Calculated properties

HgZn3S4 [P3m1, No. 156], +1% biaxial strain in the (0001) plane
functional: DFT (PBEsol)
remark: doubtful
mean electronic relative permittivity: 7.036
long-wavelength refractive index (mean over directions): 2.653